Computed values

Si3GeC4 [Amm2], at 12 GPa; HSE06+BSE; index of refraction at 589 nm (excitons included) 2.691
orthorhombic SrCaSnO4 [Cmcm, #63]; evGW0+BSE; index of refraction at 589 nm (excitons included) 1.973
trigonal CaNa2Se2 [P-3m1, #164]; HSE06+BSE; index of refraction at 589 nm (excitons included) 2.500
monoclinic Cd2Zr3O8 [C2/m, #12]; HSE06+BSE; index of refraction at 589 nm (excitons included) 2.172